Computed values

| Compound | Space group | Theory | Bulk modulus [GPa] |
|---|---|---|---|
| Sr$_2$CaAs$_2$ | P-3m1 | DFT-LDA | 44 |
| Ga$_3$In$_2$BSb$_6$ | Pmm2 | PET-MAD-S 1.6 (machine-learned potential) | 52 |
| TiHfSi$_2$O$_8$ | I-4m2 | PET-OMAD-S (machine-learned potential) | 226 |
| ZnNb$_5$ | Cmmm | DFT (PBEsol) | 174 |
| BiSrRbBr$_6$ | P312 | HSE06 hybrid DFT | 10 |
| AlAu$_5$In | P4/mmm | DFT (PBEsol) | 133 |
| ordered Sn$_{0.75}$Ge$_{0.25}$S | Pm | DFT-LDA | 44 |
| Ge$_2$O$_3$ | R-3 | DFT-LDA | 56 |
| CuFe$_3$Pr$_2$B$_4$ | C222 | DFT (PBEsol) | 117 |
| FeZn2 | Cmcm | DFT (PBEsol) | 128 |
| Al$_2$CuSeTe$_3$ | P1 | r2SCAN meta-GGA | 35 |
| ordered Sc$_{0.2}$Ga$_{0.8}$N | I4/m | GFN1-xTB (tight binding) | 105 |
| Sr4Au4Bi3Sb | P-43m | MACE-MPA-0 (machine-learned potential) | 44 |
| Zn$_2$BC$_2$ | I4/mmm | HSE06 hybrid DFT | 134 |
| Pb$_2$As$_2$STe$_4$ | R3m | rVV10 | 35 |
| SnTiZrS$_6$ | P3m1 | PET-OMAD-S+D3(BJ) (machine-learned potential) | 50 |
| ZnNiLa$_2$Si$_2$ | Pmm2 | PET-OMat-S (machine-learned potential) | 80 |
| GaInSSe | Cm | MACE-MPA-0+D3(BJ) (machine-learned potential) | 28 |
| In$_2$Al$_3$As$_4$Bi | R3m | PET-OMAD-S (machine-learned potential) | 55 |
| CuTa$_8$ | I4/mmm | DFT (PBEsol) | 201 |
| Y$_6$Si$_3$TeS$_2$ | C2/m | DFT (PBEsol) | 79 |
| PbNaH | P2$_1$/m | AM05 | 16 |
| KSePS | Cc | DFT (PBEsol) | 12 |
| W$_2$ScSi$_2$ | P4/mbm | DFT (PBEsol) | 194 |
| Cu$_2$AgSbS$_4$ | I-42m | SevenNet-l3i5 (machine-learned potential) | 64 |
| ZnCd$_3$STe$_3$ | P3m1 | PET-OMat-S+D3(BJ) (machine-learned potential) | 45 |
| Ca$_2$SeF$_2$ | I4/mmm | DFT (PBEsol) | 65 |
| BeCd$_2$SeTe$_2$ | Imm2 | PET-OMAD-S (machine-learned potential) | 49 |
| KRbCs$_2$H$_4$ | Cmmm | PET-OMat-S (machine-learned potential) | 11 |
| Sc4SnB2Se | P-6m2 | DFT (PBEsol) | 88 |
| Cd$_3$MgTeS$_3$ | Cm | DFT (PBEsol) | 54 |
| Y4SeS3Cl4 | Fmm2 | MACE-MPA-0+D3(BJ) (machine-learned potential) | 27 |